Calculated properties

Compound	Symmetry	Theory	Remark	Result
D022 TaGa3(112)	-	RPBE	on (112), next to Ta	DFT-RPBE H2 dissociation barrier relative to the adsorbed molecule 0.16 eV; ETS for H2 dissociation in RPBE -0.41 eV; DFT-RPBE energy of side-by-side H2 dissociation products -0.57 eV
VMo4Si3(110)	I4/mcm	RPBE	on (110), nearest to Mo	DFT-RPBE H2 dissociation barrier relative to the adsorbed molecule 0.17 eV; ETS for H2 dissociation in RPBE -0.13 eV